First-principles data

## the reaction MoF5* + SiCl3* → MoF4* + SiCl3F* on Mo/Si-terminated tetragonal MoSi2(110)
r2SCAN+rVV10//rev-vdW-DF2 results
remark: this method puts whole depositions too far uphill
reaction energy (each species adsorbed separately): -1.06 eV

## the gas-phase ligand exchange CrO2Cl2 + SiH(CH3)3 → CrH(O)2Cl + SiCl(CH3)3
PBE0-D3(BJ)//ωB97X-D3(BJ) results
remark: not checked against measurements; a species has a lower, rearranged form
reaction enthalpy at 298 K: -23.7 kJ/mol

## zircon-type ZrSiO4, Y_Zr-P_Si pair, in its lowest form at each charge
hybrid DFT (HSE06) results
remark: not checked against measurements
transition level above valence band (+1/0): 0.05 eV
pressure coefficient of the transition level's height above the valence band (+1/0): -8 meV/GPa
pressure coefficient of the transition level's depth below the conduction band (+1/0): 35 meV/GPa

## MoH2(EtCp)2 adsorbed on Mo(110) precovered with 9.1 CO per nm², 1.75 nm² cell
rev-vdW-DF2 results
remark: this method missed its lab check on clean surfaces; an adsorbate's ring lies on the surface, and has nearly left its metal; an adsorbed state may be short-lived; it may split as it lands
change in adsorption energy from the clean surface (positive if weaker): 1.58 eV

## the reaction Co(tmeda)Cl2* → Co(tmeda)Cl* + Cl* on Si-terminated CoSi2(111), tmeda: tetramethylethylenediamine
rev-vdW-DF2 results
remark: this method missed its lab check
activation barrier from the adsorbed reactant: 0.09 eV
energy of the transition state relative to the gas-phase reactant: -2.26 eV

## amorphous SiO2 surface at a coverage of 4.1 Si-CH3 groups per nm², C atom (in C5H2F6O2; bonded to 3 F and C; one of 2 alike) of reacted hexafluoroacetylacetone (enol) (turned into C6H5F6O2 (with CH3 from the slab, on Si)), coverage 0.69 per nm²
HSE06 ΔSCF on r2SCAN+rVV10 geometries results
remark: not checked against measurements; one small patch, and a learned potential made the glass; other products may be lower
core-level C 1s binding-energy shift (relative to C bonded to 3 F and C in gaseous Hhfac, a mean over 2 such atoms): -1.55 eV

## NiSi2 [Fm-3m], free-standing 1.24 nm thick (111) film, 12 atomic layers, both faces Si-terminated and cut 0.78 Å above the next Ni layer, with 8 N atoms/nm² adsorbed in an ordered layer on the top face, 300 K, current along [10-1]
DFT (r2SCAN) results
remark: not checked against measurements; the adsorbed layer is unstable against desorbing as molecules
ballistic conductance per width: 5.60 G₀/nm
ballistic conductance per cross-sectional area: 0.349 ×10¹⁵ S/m²
ratio to the bulk's ballistic conductance per area: 0.633
ratio to the bulk's conductivity (at the same constant relaxation time): 0.423
ratio to the clean film's ballistic conductance (along the same crystal direction): 0.713

## the reaction 29/2 ZrSi2(s) + Zr(CH3O)(MeCp)2(CH3)(g) → 1/2 ZrO2(s) + 15 ZrSi(s) + 14 SiC(s) + 10 H2(g)
optB88-vdW//rev-vdW-DF2 results
remark: this method missed its lab check, putting depositions too far uphill
electronic reaction energy: -8.27 eV
reaction free energy with each gas at 1 bar (200 °C): -14.05 eV
reaction free energy with each gas at 1 bar (300 °C): -14.82 eV
reaction free energy with each gas at 1 bar (400 °C): -15.59 eV

## isolated Co adatom at a close-packed step edge of Ta(110)
RPBE results
remark: functionals disagree on its spin
energy at the step's foot relative to the terrace: -0.497 eV

## a-InZnO (In:Zn = 5:1), O atom (bonded to 3 In and 1 Zn; 2.61 Å from the defect) at an O vacancy with one H 4.1 Å away (charge +1; as H on metal; the missing O was bonded to 4 In; the metals nearest to the vacant site are In at 2.2 Å, In at 2.3 Å, In at 2.5 Å, In at 2.7 Å and Zn at 2.9 Å)
DFT (r2SCAN) results
remark: not checked against measurements; a learned potential made the glass; without the cell's charged background, about 0.2 eV higher per unit of positive charge; with the core hole its sign may differ
initial-state O 1s binding-energy shift (relative to its element's mean in the defect-free film): 0.47 eV
initial-state O 1s binding-energy shift (relative to the same atom without the defect): 0.17 eV

## elemental tin [I41/amd, #141], white-tin-type structure, in shear on (010) along [001], other stresses relaxed
RPBE results
remark: not checked against measurements; so low a stress is rough, and there may be a later peak; the functionals may not fail in the same way; the crystal gives way abruptly
engineering shear strain at the peak stress: 4.4 %

## amorphous HfO2 with 6.7 F per nm², C atom (bonded to 2 H, O and C) of intact adsorbed EtOH, coverage 0.84 per nm²
HSE06 ΔSCF on r2SCAN+rVV10 geometries results
remark: not checked against measurements; one small patch, and a learned potential made the glass; the surface is metastable, as it has a lower form; a bond of the surface opens
core-level C 1s binding-energy shift (relative to C bonded to 2 H, O and C in gaseous EtOH): 0.26 eV

## aluminium nitride, V_N-Sc_Al pair, charge -2, spin 1/2, about C1 symmetry, nucleus: Al with 4 N at 1.85 to 1.90 Å, 5.28 Å from the atom with the most spin
hybrid DFT (HSE06) results
remark: the isotropic part lacks core polarization
isotropic ²⁷Al hyperfine coupling a: 25.8 MHz
axial ²⁷Al hyperfine coupling b (A∥ = a + 2b): 1.48 MHz

## bilayer of BiTeBr (Te-Bi-Br from the bottom) in AbC BaC stacking, sites lettered from the bottom, anions in capitals
r2SCAN+rVV10 results
remark: not checked against measurements
calculated band gap: 1.22 eV

## amorphous In-Ga-Zn oxide (In:Ga:Zn = 1:1:4), Ga atom (bonded to 4 O at 1.81 to 1.89 Å) (the lower in coupling of 2 such), defect-free, quenched sample 5
HSE06 on r2SCAN geometries results
remark: such values missed their lab check; a learned potential made the glass
quadrupole coupling C_Q of ⁷¹Ga: -13.2 MHz

## polar orthorhombic (Pca21) ZrO2 with N on 1.56% of the anion sites and F on 1.56% of the anion sites, stress-free, Zr32O62NF cell, uniform polarization reversal through the tetragonal structure
HSE06 on r2SCAN+rVV10 geometries results
calculated band gap (at the transition state): 5.41 eV

## a-GaZnO (Ga:Zn = 2:1), Ga atom (bonded to 4 O; 3.65 Å from the defect) at an O vacancy (charge 0; the missing O was bonded to 2 Ga and 2 Zn; nearest metals Zn at 2.1 Å, Ga at 2.2 Å, Ga at 2.2 Å, Zn at 2.3 Å and Ga at 3.5 Å)
DFT (r2SCAN) results
remark: not checked against measurements; a learned potential made the glass; with the core hole its sign may differ
initial-state Ga 1s binding-energy shift (relative to its element's mean in the defect-free film): 0.06 eV
initial-state Ga 1s binding-energy shift (relative to the same atom without the defect): 0.04 eV

## Zn2SnO4 [P4122], interstitial P
r2SCAN with HSE06 band edges results
remark: a lower state may be missing; an unsure finite-size correction; the host's gap may be too narrow
transition level above valence band (+5/+3): 1.94 eV
transition level below conduction band (+5/+3): 1.33 eV

## MgZn7Se8 [F-43m, #216], Ta_i center, an ordered alloy
DD-RSH-CAM results
distance from the Ta atom to its nearest neighbour, Se (charge +5): 2.39 Å
distance from the Ta atom to its nearest neighbour, Se (charge +3): 2.66 Å
distance from the Ta atom to its nearest neighbour, Se (charge +2): 2.75 Å
distance from the Ta atom to its nearest neighbour, Zn (charge +1): 2.54 Å

## β-Si3N4(10-10) covered with NH2 (4.5 nm⁻²) and NH (4.5 nm⁻²), band of the antisymmetric N-H stretch of hydrogen-bonded NH2 bonded to Si (one mode per cell) at the reacting site after the step N-H* + HfCl4 → N-HfCl3* + HCl, 1.3 nm² cell
rev-vdW-DF2 results
remark: not checked against measurements; the product may have lower forms
infrared intensity (per cell, field normal to the surface): 0.6 km/mol

## bare hexagonal La2O3(0001), C atom (bonded to 3 H and O) of intact adsorbed MeOH, coverage 0.83 per nm²
r2SCAN on r2SCAN+rVV10 geometries results
remark: at best metastable, as a reacted form is lower; a little less sure, as it converged slowly
Bader charge of C (with the core hole, counting its charge): -0.59 e
adsorbate's gain of Bader electrons with the core hole (which overstates the charge transfer): 0.13

## gaseous Ni(CO)2(CNMe), name: dicarbonyl(methyl isocyanide)nickel
CCSD(T)//ωB97X-D3(BJ) results
remark: not checked against measurements
vertical electron affinity: 0.13 eV
adiabatic electron affinity: 0.57 eV
anion vertical detachment energy: 1.04 eV

## an extra C atom in amorphous Ru37Ta37N26, mean over cells, at the most stable site
DFT (r2SCAN) results
remark: a learned potential made the glass
distance from C to the nearest host atom: 2.06 Å
coordination number of C: 6

## interstitial O near the a-ZrO2/a-Al2O3 interface, 5.3 Å into the amorphous ZrO2 from interface 1, bonded to 3 Zr at charge +2, bonded to 3 Zr at charge -2, Fermi level at the VBM of amorphous ZrO2, against O2 molecules
DFT (r2SCAN) results
remark: one site in one model; not converged with the cell's size; its depth differs with its charge; not checked against measurements
formation energy (charge -2): 2.56 eV